DFT-PBEsol run on Cs2Ag3 (space group No. 71), (001) facet finished: vacuum work function = 1.53 eV
r2SCANh run on NaCdBSe3 (space group No. 2) finished: optical permittivity ε_opt = 5.03, frequency of the softest optical mode at the Brillouin-zone center = 31 cm⁻¹, highest optical phonon frequency for q → 0 including the nonanalytic term = 793 cm⁻¹